Calculated properties

Crystal & Symmetry & Theory & Calculated bandgap [eV] \\
\hline
monoclinic Ca7Ag16ZnSe16 & No. 5 & r2SCANh & 1.29 \\